DFT results

MgCu$_2$F$_{12}$ [P$\bar{4}$m2], under 1 GPa by PBE0 -> computed min. direct gap 2.308 eV
ZrNiSi$_3$ [Cmmm], under 3 GPa by PBEsol -> V/N 14 Å³/atom